Simulation summary

Within transition-state theory on RPBE//r2SCAN+rVV10, the reaction N-H* + SiH2Me2 → N-SiHMe2* + H2 (first ligand exchange) on β-Si3N4(0001) with 6.0 NH2 and 6.0 NH per nm² (1.50 nm² cell) (remark: r2SCAN+rVV10 missed its lab check on barriers) is found to have a common logarithm of the reaction rate in s⁻¹ per open site under 1 Torr of reactant gas at 100 °C of -26.2, a common logarithm of the reaction rate in s⁻¹ per open site under 1 Torr of reactant gas at 200 °C of -20.5, a common logarithm of the reaction rate in s⁻¹ per open site under 1 Torr of reactant gas at 300 °C of -16.8 and a common logarithm of the reaction rate in s⁻¹ per open site under 1 Torr of reactant gas at 400 °C of -14.1.
Within r2SCAN+rVV10 on rev-vdW-DF2 geometries, an ordered monolayer of the carboxylic acid C7H5F9O2 (R-COOH → RCOO* + H*, R = 1H,1H,2H,2H-perfluorohexyl, H* on a surface anion) on bare (0001)-oriented α-Al2O3 substrate (remark: not checked against measurements; a small difference, which magnifies errors; at one density or more, includes a rearrangement of the surface) is found to have a differential reaction energy per molecule from 2.56 to 3.41 molecules/nm² (negative = favorable) of -3.1 eV.
scission of a ring bond in cyclo[CCHCHCHCHCH]*, yielding CHCHCHCHCHC*, on Co(0001) was studied in rev-vdW-DF2 (remark: not checked against measurements), where its ΔE_rxn (species adsorbed separately) equals -0.07 eV.
the aqueous conversion of [Zr(C3H2O4)2(OH)(H2O)2]⁻ (pentagonal bipyramidal, singlet, ligand bound by 4 carboxyl O) to [Zr(C3H2O4)2(OH)(H2O)]⁻ (octahedral, singlet, ligand bound by 4 carboxyl O) (balanced by liquid water; ligand, in any protonation state: malonate) was studied in r2SCAN-D4/SMD//B3LYP-D4 with no outer waters (remark: not checked against measurements), where its ΔG°(25 °C) equals -2.6 kJ/mol.
Within HSE, Ag on Ca's site in CaF2 [Fm-3m] (remark: this charge state isn't settled) is found to have a r_min(Ag–F), charge state q = -3 of 2.77 Å and a silver displacement from the lattice site in the -3 charge state of 0.99 Å.
P on Si's site next to Ti on Si's site in 4H-SiC [P63mc] (4H polytype, charge 0, spin 1/2, on the quasi-cubic site of Si and the quasi-cubic site of Si, about C1 symmetry, nucleus: Ti with 4 C at 2.02 to 2.11 Å, part of the defect and with the most spin) was studied in PBEsol on HSE06 geometries (remark: transition-metal guests' couplings missed their lab check; much of the isotropic part may be the PAW potential's error; the orbital term is left out, and may be large), where its isotropic part of the ⁴⁷Ti hyperfine tensor equals 15.0 MHz.
ZrO2 (polar orthorhombic Pca2₁) doped with La on 6.25% of the cation sublattice and charge-balanced by vacancies on 1.56% of O sites (clamped to the polar phase's (111) plane at +3% biaxial strain, in its own lowest orientation, one quasi-random Zr30La2O63 cell) was studied in r2SCAN+rVV10, where its effective coordination number (ECN) of La equals 7.0, its mean interatomic distance from La to its bonded neighbors equals 2.441 Å, its effective coordination number (ECN) of Zr equals 6.3, its mean interatomic distance from Zr to its bonded neighbors equals 2.149 Å, its effective coordination number (ECN) of O equals 3.2 and its mean interatomic distance from O to its bonded neighbors equals 2.156 Å.
Within r²SCAN, a freestanding (111) thin film (t = 1.16 nm) of tetragonal titanium aluminide (TiAl) [P4/mmm] (indices of the four-atom cell, 5 atomic layers) (remark: not checked against measurements; magnetic here, unlike the bulk, perhaps spuriously) is found to have a formation energy per atom relative to the parent bulk crystal at 0 K of 0.291 eV/atom and an energy relative to bulk, normalised to the nominal surface area (T = 0 K) of 1.68 J/m2.
Within HSE06 on r2SCAN+rVV10 geometries, layered hexagonal (held flat) GaN with Sr on 4.17% of the cation sites and Ti on 4.17% of the cation sites (stress-free, one quasi-random Ga44Sr2Ti2N48 cell) (remark: not checked against measurements) is found to have an energy relative to the wurtzite phase of 444.4 meV per formula unit.
Within LAK on r2SCAN geometries, an O atom (neighbours Zn at 1.96 Å (which has 3 O), Zn at 2.05 Å (5 O), In at 2.13 Å (6 O), In at 2.28 Å (5 O); 2.53 Å from the defect) at an O vacancy with one H 3.0 Å away (charge -1; as H on metal; the missing O was bonded to 1 Ga and 2 Zn; the metals nearest to the vacant site are Ga at 1.6 Å, Zn at 1.7 Å, Zn at 2.0 Å, Zn at 3.0 Å and Zn at 3.2 Å) in a-In–Ga–Zn–O with cation ratio In:Ga:Zn = 5:1:3 (remark: such values missed their lab check; a learned potential made the glass; it may ionize in a larger cell; metals trap two of the electrons, and in HSE06 such forms are almost never as stable as charge +1) is found to have a nuclear quadrupole coupling constant C_Q of ¹⁷O of 1.63 MHz and an EFG asymmetry parameter η of 0.74.
Within PBEsol ΔSCF on r2SCAN+rVV10 geometries, an Al atom (in C2H6Al; bonded to 2 C, and to 2 O of the surface) of the adsorbed product of the step O-H* + AlMe3 → O-AlMe2* + CH4 on α-quartz SiO2(0001) with 9.7 geminal silanols per nm² (coverage 0.70 per nm²) (remark: its lab check passed, but had no case like this; its calibration, in a metal, may not carry over; the product may have lower forms) is found to have an EB(Al 2p3/2) (adsorbate-free surface E_vac = 0, calibrated to one experimental line) of 78.61 eV.
Within HSE06 on r2SCAN geometries, an O atom (bonded to 2 Ga and 1 Zn; 2.49 Å from the defect) at an O vacancy holding one H (charge -1; as H on metal; the missing O was bonded to 2 Ga and 1 Zn; nearest metals Zn at 1.7 Å, Ga at 1.9 Å, Zn at 2.5 Å, Zn at 3.0 Å and Ga at 3.1 Å) in amorphous GaZnO_x (Ga/Zn = 1/1) (remark: such values missed their lab check; a learned potential made the glass; metals trap two of the electrons; includes a lasting rearrangement of the glass) is found to have a nuclear quadrupole coupling constant C_Q of ¹⁷O of 4.73 MHz.